Calculated properties

At the TASK on r2SCAN+rVV10 geometries level, Nb-doped HfS2 (P3̅m1), 2.08% Nb_Hf, 3.1×10²⁰ cm⁻³ (bulk layered crystal, periodic array of neutral dopants, at the undoped r2SCAN+rVV10 lattice, site symmetry 2/m, no spin-orbit coupling) (remark: not checked against measurements; another form is close in energy, and other methods may prefer it) shows a theoretical Ē(second-lowest majority-spin Nb d gap level) − E_VBM of 1.54 eV, a theoretical bottom of the second-lowest majority-spin Nb d level in the gap (above the valence band edge) of 1.44 eV, a theoretical top of the second-lowest majority-spin Nb d level in the gap (above the valence band edge) of 1.59 eV, a filling of the second-lowest spin-majority Nb d state in the bandgap of 0.0 % and a share on Nb of the second-lowest majority-spin Nb d level in the gap of 62 %.